Calculated properties

## tetragonal La2RhAu3Zn4 in P-4m2, neutral La-on-Zn antisite (La_Zn) (site 2 of 3), 30-atom supercell
r²SCAN results
average outward displacement of the defect's nearest neighbors: 0.235 angstrom
maximum host-atom displacement Δr_max: 0.238 angstrom

## tetragonal Pd8In in I4/mmm, (110)-oriented surface, 5.9 Å thick film
LDA results
density of states within about 0.2 eV of the Fermi energy: 1.403 states/eV per atom

## Nb5W4Al in P4/mmm, (101) surface, 9.5 Å film
HSE06 results
remark: doubtful: it includes the strain energy of another functional's geometry
E_surf: 3.28 J m⁻²

## tetragonal V3PdCu in I4mm, (110)-oriented surface, 4.2 Å thick film
HSEsol results
work function φ: 4.42 eV

## tetragonal LaCoNiP2 in I-4m2, (100)-oriented surface, 3.8 Å thick film
r²SCAN results
work function φ: 4.48 eV

## VMo4Ge3 in C2/c, neutral Ge vacancy (next to 2 Ge and 8 Mo), 32-atom cell, from the pure elements
PBEsol results
defect formation energy: 1.11 eV

## ilmenite-type zinc metasilicate in R-3, Ge substitutional on Si (Ge_Si), 1/8 substitution
r²SCAN results
substitution energy: 3.21 eV

## orthorhombic Cd2Hg2STe3 in Pmm2, As substitutional on Te (As_Te) (site 1 of 3), 1/12 substitution
r²SCAN results
substitution energy: 1.21 eV

## kotulskite (palladium monotelluride), Br substitutional on Te (Br_Te), 1/24 substitution
r²SCAN results
remark: doubtful
density of states within about 0.4 eV of the Fermi energy: 0.441 states/eV per atom

## tetragonal ordered Hg0.5Zn0.5O in I-42d, (110)-oriented surface, 8.8 Å thick film
LDA results
ionization potential: 6.42 eV

## SrCF in C2/m, (010) surface, 4.1 Å film
vdW-DF3-opt1 results
remark: doubtful: it includes the strain energy of another functional's geometry
E_surf: 0.69 J m⁻²

## AlB2-type HfB2 in P6/mmm, (10-11) surface, 6.4 Å film
r²SCAN results
mean NN distance: 1.983 angstrom
slab thickness between the outermost nuclei: 4.745 angstrom
shortest interatomic distance: 1.754 angstrom